Calculated properties

| formula | case | method | remark | energy of the N-enriched interface relative to the stoichiometric one (N₂ reservoir at 0 K, no corrections) [eV per N added] |
|---|---|---|---|---|
| short-circuited Ru(0001)/wurtzite Al₀.₆₇Sc₀.₃₃N(0001)/Ru(0001) capacitor | 8 cation planes thick, ordered alloy with zigzag chains of the rarer cation, hcp Ru strained to fit the film, abrupt single-domain model, with 2/3 N added for each outermost cation at its top interface, polarized toward the top interface | LDA on r²SCAN+rVV10 geometries | not checked against measurements; includes any change in the interface's reconstruction | -1.50 |
| a shorted capacitor of wurtzite AlN (0001) between Ru(0001) electrodes | 8 cation planes thick, hcp Ru strained to fit the film, abrupt single-domain model, with 1/3 N added for each outermost cation at its top interface, polarized toward the top interface | PBEsol with a finer k-mesh on r²SCAN+rVV10 geometries | not checked against measurements; includes any change in the interface's reconstruction | -1.04 |